## trigonal Mg3IrZn8 in P3m1, neutral missing Zn atom (site 3 of 4), 36 atoms per supercell
DFT (r2SCAN) results
mean outward relaxation of the nearest neighbours around the defect: -0.068 Å
largest displacement of a host atom: 0.514 Å

## hexagonal NbPdGe in P-62m, neutral Pd antisite on the Ge site (next to 6 Nb and 3 Pd), 27 atoms per supercell
DFT (r2SCAN) results
mean outward relaxation of the nearest neighbours around the defect: -0.002 Å
largest displacement of a host atom: 0.122 Å